{"formula": "elementary step CHOH* + * → HCO* + H* on Ru(101̄5)", "xc": "RPBE//rev-vdW-DF2", "activation barrier from the adsorbed reactant [eV]": 0.80}
{"formula": "the reaction SiBr2I* → SiBrI* + Br* on Si-terminated tetragonal MoSi2(112)", "xc": "optB88-vdW//rev-vdW-DF2", "remark": "the same calculation in rev-vdW-DF2 missed its lab check; the saddle has no imaginary mode on a rigid slab", "activation barrier from the adsorbed reactant [eV]": 0.17}